Calculated properties

| formula | space group | system | functional | mean atomic volume [Å³/atom] |
|---|---|---|---|---|
| rhombohedral CrNaK3Cl6 | R-3m | at 8 GPa | DFT (LDA) | 21 |
| rhombohedral Ni2CoRuSi8 | R3m | at 6 GPa | DFT-PBEsol | 13 |